{"compound": "tetragonal iron palladium arsenide FePdAs", "space_group": "P4/nmm, no. 129", "system": "using the FePdP cell parameters", "method": "r²SCAN+SOC", "magnetic moment per atom [Bohr magnetons per atom]": 0.40}
{"compound": "orthorhombic manganese iron germanide MnFeGe", "space_group": "Pmmn, no. 59", "method": "r2SCAN", "magnetic moment per atom [Bohr magnetons per atom]": 1.83}
{"compound": "CrPt6Au", "space_group": "P4/mmm", "system": "spins ferromagnetic", "method": "WC", "magnetic moment per atom [Bohr magnetons per atom]": 0.29}
{"compound": "RhNi7", "space_group": "Fm-3m", "system": "-2.4% biaxial strain in the (001) plane", "method": "HSE06", "magnetic moment per atom [Bohr magnetons per atom]": 0.91}
{"compound": "Heusler MnCo2Si", "space_group": "Fm-3m", "method": "r2SCAN", "magnetic moment per atom [Bohr magnetons per atom]": 1.25, "measured": "saturation moment per atom = 1.27 μB (ground state)"}
{"compound": "Fe7Ni3", "space_group": "C2/m", "method": "PBEsol", "magnetic moment per atom [Bohr magnetons per atom]": 1.76, "measured": "Fe0.7Ni0.3 (alloy, fcc, Fm-3m): saturation moment per atom = 1.16 μB (powder, 5 K, 5 μm single-crystal particles, magnetization curve extrapolation)"}
{"compound": "tetragonal intermetallic WFe2Ni", "space_group": "P4/mmm, no. 123", "system": "biaxial ε∥ = +0.8%, (001) plane", "method": "PBEsol", "magnetic moment per atom [Bohr magnetons per atom]": 0.40}
{"compound": "tetragonal vanadium iron germanide V4Fe5Ge", "space_group": "P4/mmm, no. 123", "method": "WC", "magnetic moment per atom [Bohr magnetons per atom]": 0.31}
{"compound": "BaSrFe2O6", "space_group": "P4/mmm", "system": "spins up-up-down", "method": "PBEsol", "remark": "doubtful", "magnetic moment per atom [Bohr magnetons per atom]": 0.21}
{"compound": "orthorhombic intermetallic CoPt3Ni4", "space_group": "Imm2, no. 44", "system": "biaxial ε∥ = +1%, (100) plane", "method": "r2SCAN", "magnetic moment per atom [Bohr magnetons per atom]": 0.81}
{"compound": "rhombohedral intermetallic Ni2Cu4Al", "space_group": "R3m, no. 160", "method": "r2SCAN", "magnetic moment per atom [Bohr magnetons per atom]": 0.08}
{"compound": "trigonal ordered VWS3.5Te0.5", "space_group": "P3m1, no. 156", "system": "using the Nb2W2S7Te cell parameters", "method": "rev-vdW-DF2", "magnetic moment per atom [Bohr magnetons per atom]": 0.13}